DFT results

Formula; Space group; Method; Remark; Result
MgFeCrO4; Imma; r2SCAN+U; -; "rms vibrational amplitude of Mg in the a direction at 298 K 0.070 Å; rms displacement of Mg along the b axis at 298 K 0.069 Å; rms vibrational amplitude of magnesium in the c direction at 298 K 0.070 Å; rms vibrational amplitude of Fe in the a direction at 298 K 0.062 Å; rms displacement of Fe along the b axis at 298 K 0.070 Å; rms vibrational amplitude of iron in the c direction at 298 K 0.066 Å"
CaIrIn4; Pmma; r2SCAN + spin-orbit coupling; The undoped crystal's own electrons and holes change the coefficient by 10 μV/K or more up to 10²¹ per cm³ at 300 K, up to 10²¹ at 600 K and up to 10²¹ at 900 K, and the second set's often at heavier doping and lower temperature too. Those values, of which some even have their sign reversed, hang on the overlap, and on giving electrons and holes the same relaxation time. HSE06 gives these bands no gap; "a-axis electrical conductivity per relaxation time σ/τ of the undoped material at 300 K 140 ×10¹⁸ per Ω m s; a-axis electrical conductivity per relaxation time σ/τ of the undoped material at 600 K 140 ×10¹⁸ per Ω m s; a-axis electrical conductivity per relaxation time σ/τ of the undoped material at 900 K 140 ×10¹⁸ per Ω m s; intrinsic b-axis conductivity normalised by the relaxation time τ at 300 K 350 ×10¹⁸ per Ω m s; intrinsic b-axis conductivity normalised by the relaxation time τ at 600 K 350 ×10¹⁸ per Ω m s; intrinsic b-axis conductivity normalised by the relaxation time τ at 900 K 340 ×10¹⁸ per Ω m s"